amorphous InGaZnO₄ (a-InGaZnO₄), O atom (bonded to 1 In, 1 Ga and 1 Zn; to 2 In and 1 Zn without the defect; 3.65 Å from the defect) at an O vacancy (charge 0; the missing O was bonded to 2 In, 1 Ga and 1 Zn; nearest metals In at 2.0 Å, In at 2.1 Å, Ga at 2.4 Å, Zn at 2.4 Å and In at 3.2 Å) | r²SCAN (remark: such values missed their lab check; a learned potential made the glass; the sign means little, as η is near 1) | ¹⁷O quadrupolar coupling constant C_Q: 5.27 MHz | EFG asymmetry parameter η: 0.92
non-crystalline In–Ga–Zn oxide with [In]:[Ga]:[Zn] = 2:1:1, O atom (bonded to 2 In and 1 Zn; 3.52 Å from the defect) at interstitial H (charge +1; as a hydroxyl; nearest metals Zn at 2.3 Å, Ga at 2.4 Å, Zn at 2.9 Å, Zn at 3.0 Å and In at 3.0 Å) | LAK on r2SCAN geometries (remark: such values missed their lab check; a learned potential made the glass; the structure isn't a minimum in HSE06) | ¹⁷O quadrupolar coupling constant C_Q: 3.50 MHz